crystal, space group, case, method, remark, result
TiSb2P2, #38, -, SevenNet-0 (machine-learned potential), doubtful: it relaxed to a cell whose proportions differ from the given one's by over 8%, highest zone-center phonon frequency of the computed cell 325.6 1/cm
A15 SnV3, #223, "Pd-on-Sn substitution, 1 of 8 replaced", PBEsol, -, electronic DOS in a window of about ±0.4 eV centered on the Fermi energy 1.303 states/eV per atom
tantalum(V) oxide, #65, "Re-on-Ta substitution, 1 of 8 replaced", SevenNet-l3i5 (machine-learned potential), -, substitution energy 5.4 eV
SnGaY2Ge, #8, -, optPBE-vdW, -, electronic DOS in a window of about ±0.4 eV centered on the Fermi energy 0.518 states/eV per atom
Al4Ga4Te3Se5, #156, "Cl-on-Se substitution (site 2 of 5), 1 of 20 replaced", rVV10, "doubtful: the moment doesn't fit the electron count, so bands are partly filled on this k-mesh", net magnetic moment of the simulation cell (spin only) 0.755 μ_B; largest local magnetic moment (spin contribution) 0.047 μ_B
GaZn2AuBa, #107, "neutral Au-site vacancy, 25-atom supercell, referenced to the pure elements", PET-OMAD-S (machine-learned potential), -, formation energy 1.7 eV
zirconium orthogermanate, #88, "Re-on-Ge substitution, 1 of 8 replaced", PBE0, -, theoretical largest gap near EF 2.674 eV; theoretical energy of the lowest unoccupied state relative to the highest occupied state 2.500 eV; net magnetic moment of the simulation cell (spin only) 1 μ_B; largest local magnetic moment (spin contribution) 0.527 μ_B
HfAsO4F, C2/m, "neutral As vacancy, 28-atom cell", r2SCAN, -, net magnetic moment of the simulation cell (spin only) 1 μ_B; largest local magnetic moment (spin contribution) 0.821 μ_B
AlPtU, #189, "Cd-on-Al substitution, 1 of 9 replaced", PBEsol, -, electronic DOS in a window of about ±0.4 eV centered on the Fermi energy 1.859 states/eV per atom; spin polarisation of the electronic states near the Fermi level 63.50 %; net magnetic moment of the simulation cell (spin only) 17.53 μ_B; largest local magnetic moment (spin contribution) 1.758 μ_B
AuTi6As2, #157, "neutral C interstitial, 27-site supercell", r2SCAN+SOC, -, electronic DOS in a window of about ±0.4 eV centered on the Fermi energy 0.667 states/eV per atom
Ni6CoHf2, -, "(001)-oriented slab, slab thickness of about 12 Å, indexed in the ordered cell, Ni atoms nearest the surface replaced with Pd", r2SCAN, -, theoretical band gap 0.0 eV
yttrium disulfide, #14, "(001) facet, film 15.4 angstroms in thickness", PBEsol, -, conduction band minimum below the vacuum level 4.1 eV
Na2KP, #225, "(110) facet, film 7.6 angstroms in thickness", PBEsol, -, E_surf 0.5 J m⁻²
InZnAsSe, #160, "(11-20) facet, film 16.7 angstroms in thickness", HSE06, -, average nearest-neighbor distance 2.496 angstrom; film thickness measured between the outermost atomic centers 15.53 angstrom; smallest interatomic separation 2.437 angstrom
ZnNiBe6, #166, "(11-20) facet, film 5.5 angstroms in thickness", r2SCAN, -, WF 5.0 eV
Hf2ZrVN4, R3m, "(11-20) surface, 6.3 Å film", vdW-DF-cx, -, WF 3.0 eV